Calculated properties

* Zn2AuInTe4 (space group I-42m): r²SCAN+rVV10 net magnetization 0.00 μB per atom
* TcMnB2 (space group I41md): r2SCAN max. atomic moment 2.67 μ_B, magnetization 0.00 T, magnitude of the spin polarization at the Fermi level 0.00 %, energy of the lowest non-ferromagnetic order relative to the ferromagnetic state -40 meV per magnetic atom
* MgGa(CN2)2(OH) (space group P1): r²SCANh calculated minimum direct band gap 4.43 eV, calculated electronic band gap Eg with SOC included 4.36 eV, mass density 2.54 g/cm³, energy relative to the most stable decomposition products 171 meV per atom
* LiMg3Ti2B12 (space group P6mm, #183), (0001) surface plane: r2SCAN surface formation energy 0.99 J/m^2
* MgBeSiO4 (space group Pnma, #62), temperature: 300: HSE06 phonon thermal conductivity in the direction of highest conductivity at 300 K from HSE06 Boltzmann transport calculations 29.73 W/mK, isotopically pure mean κL at 300 K (HSE06, BTE) 24.69 W/mK, relative contribution of four-phonon processes to the scattering of heat-carrying modes at 300 K, from the Boltzmann transport equation with HSE06 2.0 %, phonon mean free path at which the normalized cumulative κL reaches 0.5 (BTE with HSE06, T = 300 K) 53.8 nm, BTE-calculated a-axis lattice thermal conductivity κL at T = 300 K at the HSE06 level 15.69 W/mK, κL along b at 300 K (BTE, HSE06) 29.73 W/mK
* AlIr5V6O24 (space group Imm2, #44): r²SCAN+U formation energy -1.86 eV atom⁻¹
* Zn2SbI (space group I-42d, #122): r2SCAN formation energy -0.28 eV atom⁻¹
* Pt2Se3 (space group R-3m, #166): r²SCAN+rVV10 mean atomic volume 20.2 Å^3/atom
* Bi12Ir15Sb5S16 (space group R3, #146): r²SCAN+rVV10 net magnetization 0.00 μB per atom
* CdInPS (space group Pmm2, #25): HSE06 calculated E_gap 1.16 eV
* LiBeP (space group P4/nmm, #129): HSE06 calculated minimum direct band gap 2.24 eV
* Lu2Be2CoGaO8 (space group P21/c, #14): r2SCAN elastic shear modulus 88 GPa, tensile modulus 229 GPa
* BaCo2MnO6 (space group R-3, #148), temperature: 300: r²SCAN+U four-phonon contribution to the total scattering rate of heat-carrying phonons at 300 K (BTE, r2SCAN+U) 4.3 %, Λ50 (r2SCAN+U phonon BTE, 300 K) 34.7 nm
* Fe2TiGe (space group Fm-3m, #225), temperature: 300: Boltzmann equation in PET-MAD, on a structure that the potential relaxed and DFT didn't coherence (tunnelling) conductivity normalised to total κL at 300 K (BTE, MLIP force constants) 0.39 %, fraction of the scattering of heat-carrying phonons arising from four-phonon (4ph) processes at 300 K in a Boltzmann transport calculation with a machine learning interatomic potential (MLIP) 8.2 %, Λ at κ_cum/κL = 0.5 (MLP-based phonon BTE, 300 K) 45.9 nm, κL along a at 300 K (MLIP, BTE) 53.36 W/mK, lattice thermal conductivity along the b axis at 300 K from the Boltzmann transport equation with a machine-learning potential 53.36 W/mK, c-axis κ_lat at 300 K from Boltzmann transport with a machine-learned force field 53.36 W/mK
* SrCd2As2 (space group P-3m1, #164): evGW0 from r²SCAN minimum vertical QP gap in eigenvalue-only self-consistent GW with fixed W (evGW0) 1.04 eV
* In5Se2S4 (space group C2/m, #12): PBEsol mass density 5.61 g/cm³, energy relative to the most stable decomposition products 22 meV per atom, N(EF) 0.21 per eV per atom
* chalcopyrite CuBS2: a fit to the RPA's screening (on r²SCAN's bands) inverse screening length 1.39 Å⁻¹
* orthorhombic gadolinium orthoaluminate, (100) surface plane: r2SCAN surface formation energy 1.75 J/m^2
* nickel(II) bromate (Ni(BrO3)2) (space group Pa-3, #205), temperature: 300: HSE06 (remark: without scattering by spins) phonon thermal conductivity in the direction of highest conductivity at 300 K from HSE06 Boltzmann transport calculations 1.78 W/mK, isotopically pure mean κL at 300 K (HSE06, BTE) 1.78 W/mK, BTE-calculated a-axis lattice thermal conductivity κL at T = 300 K at the HSE06 level 1.78 W/mK, κL along b at 300 K (BTE, HSE06) 1.78 W/mK, c-axis κl at T = 300 K obtained by solving the BTE at the HSE06 level 1.78 W/mK
* Ba8MnGe (space group P4/nmm): r2SCAN net magnetization 0.01 μB per atom
* VS3 (space group P21/m, #11): Boltzmann equation in r²SCAN+rVV10 (remark: without scattering by spins) r2SCAN Boltzmann-transport lattice thermal conductivity anisotropy (highest/lowest direction) at 300 K 10.45, smallest principal value of the lattice thermal conductivity tensor at 300 K from the Boltzmann transport equation with r²SCAN 1.28 W/mK, average κL at 300 K (BTE, r2SCAN) 8.05 W/mK, orientationally averaged lattice contribution to the thermal conductivity for a crystallite size of 50 nm at 300 K (vdW-corrected r2SCAN) 4.7 W/mK
* Si2OS3 (space group P-4n2, #118): r2SCAN elastic shear modulus 20 GPa, tensile modulus 43 GPa
* MgZr4N6 (space group C2, #5): HSE06 formation energy -1.57 eV atom⁻¹
* Ti4P3S (space group P-3m1, #164), spin-orbit: if heavy: r2SCAN Allen–Dynes logarithmic average frequency 25.9 meV, r2SCAN λ⟨ω²⟩ with spin-orbit correction where applied 268 meV²